At the r²SCAN + Boltzmann transport with a constant relaxation time level, Zr$_{3}$AlN (Cmcm, orthorhombic) (after r2SCAN structural relaxation, unit cell with a < c < b) (remark: this method missed its lab check on Hall coefficients for a constant mean free path; so anisotropic that a polycrystal's value can lie far from the mean) shows a low-field ordinary Hall constant at 295 K for a field applied along the a direction (positive if hole-like) of 10.6 ×10⁻¹⁰ m³/C, an initial slope dρ_H/dB of the ordinary Hall resistivity for B ∥ b at 295 K (negative if electron-like) of 0.789 ×10⁻¹⁰ m³/C, a low-field ordinary Hall coefficient R$_{H}$ at 295 K for B ∥ c of -2.83 ×10⁻¹⁰ m³/C and a direction-averaged ordinary low-field Hall coefficient R$_{H}$ at 295 K (negative for electrons) of 2.86 ×10⁻¹⁰ m³/C.
At the PBE0-D3(BJ)/SMD//B3LYP-D4 level, the aqueous oxidation of the Si-Si bond of Si(SiH3)(SnH3)(OH)-SiH3 (a cluster model of SiGeSn) by HO2⁻ (with 3 extra water molecules treated explicitly, 1 mol L⁻¹ etchant, oxidation via a multistep mechanism) (remark: this method missed its lab check; a lower path may exist) shows a maximum Gibbs energy rise from the reactants or any minimum to a later transition state at 25 °C of 49.8 kJ mol⁻¹ and a log10 of the reaction rate per bond in 1/s from the Eyring equation at 25 °C with 1 M etchant of 4.1.
At the r2SCAN level, an O atom (bonded to 3 In and 1 Zn; 3.43 Å from the defect) at an O vacancy (charge +2; the missing O was bonded to 1 In and 3 Zn; nearest metals Zn at 1.9 Å, Zn at 2.1 Å, In at 2.6 Å, Zn at 2.9 Å and Ga at 3.3 Å) in amorphous InGaZnO$_{4}$ generated with a cooling rate of 270 K/ps (remark: such values missed their lab check; a learned potential made the glass; includes a lasting rearrangement of the glass) shows an oxygen-17 quadrupolar coupling C_Q of 3.18 MHz and an asymmetry η$_{Q}$ of the quadrupole coupling tensor of 0.35.
At the r²SCAN+rVV10 level, bare Si0.5Ge0.5(100), with buckled dimers (p(2×2)) (remark: one random arrangement of the alloy; a thin slab's edges, which may be those of its other face) shows a VBM vs. vacuum of -5.27 eV and a conduction band minimum relative to the vacuum level of -4.82 eV.
According to r²SCAN+rVV10, an isolated slab with 4 metal-atom layers built from bulk ferroelectric Pca21 Hf$_{0.5}$Zr$_{0.5}$O$_{2}$ in the (101) orientation (polarization along the c axis, alternating Hf/Zr layers, per 37 Å² surface cell: 3 adsorbed H$_{2}$O per side, 1 H⁺ moved from the positive to the negative side) (remark: not checked against measurements) has a mean cation q$_{Bader}$ (cation layer 1 from the +P face) of 2.67 e, a mean cation q$_{Bader}$ (cation layer 2 from the +P face) of 2.68 e, a mean cation q$_{Bader}$ (cation layer 3 from the +P face) of 2.68 e and a mean cation q$_{Bader}$ (cation layer 4 from the +P face) of 2.67 e.
At the r²SCAN+rVV10 level, a neutral Al atom on Si's site in clean 2×1-reconstructed Si(001) with two top layers of Ge (2.36 nm² supercell) (remark: this method missed its lab check; includes a rearrangement of the surface) shows a ΔE$_{seg}$ (L9 → L3, sub-dimer-row site), <0 favourable of -0.65 eV.
At the PBEsol on rescaled r²SCAN geometries level, a freestanding [111]-oriented nanowire, 1.33 nm in diameter, of IrAl (Pm$\bar{3}$m, cubic) (54 atoms per unit cell, composition Al$_{27}$Ir$_{27}$, T = 300 K, transport along the wire axis) (remark: not checked against measurements; functionals differ widely on its moments; its moments gain little, and may vanish with more k-points; the k-mesh may miscount a channel) shows a ballistic conductance of 7.33 G₀, a ballistic electrical conductance divided by cross-section area of 0.407 ×10¹⁵ S/m², a bulk-normalized ballistic conductance per area of 1.25 and a conductivity relative to bulk at the same constant relaxation time of 0.408.
According to r²SCAN+SOC + a Boltzmann size-effect model, CuAuSn (I4/mmm, tetragonal) (grain-boundary-free, perfectly rough surfaces (p = 0), orientationally averaged) (remark: not checked against measurements; its bulk resistivity comes from a calculation that missed its lab check) has a resistivity at 295 K for a film thickness of 5 nm of 24.5 μΩ-cm, a resistivity at 295 K for a film thickness of 10 nm of 18.7 μΩ-cm, a resistivity at 295 K for a film thickness of 20 nm of 15.6 μΩ-cm and a resistivity at 295 K for a film thickness of 50 nm of 13.8 μΩ-cm.
At the HSE06 level, Fe on Zr's site in monoclinic ZrO2 (P21/c) (in its lowest form at each charge) (remark: the spin is unsure; the supercell may bias an open shell's anisotropy; not checked against measurements) shows a ΔE^f (q = 0, hydrostatic, ΔV/V$_{0}$ = -1.5%) of -57 meV, a ΔE^f (q = 0, hydrostatic, ΔV/V$_{0}$ = +1.5%) of 52 meV, a ΔE$_{form}$ (-2% biaxial strain, (001) plane, q = 0) of -286 meV, a ΔE$_{form}$ (+2% biaxial strain, (001) plane, q = 0) of 159 meV, a ΔE$_{f}$ (q = 0) at -1% strain under uniaxial stress along [100] of -19 meV and a ΔE$_{f}$ (q = 0) at +1% strain under uniaxial stress along [100] of 19 meV.
At the ωB97M-V//ωB97X-D3(BJ) level, the gas-phase DEA reaction SiF$_{2}$(NH$_{2}$) + e⁻ → SiF(NH$_{2}$) + F⁻ (remark: not checked against measurements) shows a thermochemical threshold at 0 K of 1.01 eV.
According to transition-state theory on rev-vdW-DF2//r²SCAN+rVV10, the reaction Mo(NtBu)2(NMe2)2 → Mo(NtBu)2(NMe2)* + NMe2* (Mo(NtBu)2(NMe2)2 = bis(tert-butylimido)bis(dimethylamido)molybdenum) at a full inhibitor layer of butanethiol (bound by BuSH → C4H9S* + ½ H2; 5.9 per nm²), less one molecule per cell, on bare Mo(110) surface (at a gas pressure of 10 Pa, in a 1.54 nm² simulation cell) (remark: not checked against measurements; a structure isn't fully relaxed; a surface atom is drawn up, over an unknown barrier; from a constrained structure, not a true saddle; its electronic state is in doubt; with estimated vibrations) has an Arrhenius activation energy of the reaction from the adsorbed state at 250 °C of 6.22 eV, a log10 of the rate constant from the adsorbed state in s⁻¹ at 250 °C of -51.4 and a log10 of the reactive sticking coefficient at 250 °C of -65.7.
At the transition-state theory on r²SCAN+rVV10 level, the reaction HfCp2Cl2 → Hf(C5H5)2Cl* + Cl* (HfCp2Cl2 = dichlorobis(cyclopentadienyl)hafnium) at a full inhibitor layer of acetic acid (bound by AcOH → C2H3O2* + ½ H2; 7.6 per nm²) on bare Ru(0001) surface (at a gas pressure of 10 Pa, in a 1.57 nm² simulation cell) (remark: not checked against measurements; a surface atom is drawn up, over an unknown barrier; an inhibitor lifts off the surface, over an unknown barrier; from a constrained structure, not a true saddle; includes a rearrangement of the surface; the final products' energy is unknown; the inhibitors move aside, over an unknown barrier; with estimated vibrations) shows a log10 of the site-normalised net rate (s⁻¹) at 150 °C, parallel reactions not considered of -48.7, a log10 of the site-normalised net rate (s⁻¹) at 250 °C, parallel reactions not considered of -39.8 and a log10 of the site-normalised net rate (s⁻¹) at 350 °C, parallel reactions not considered of -33.8.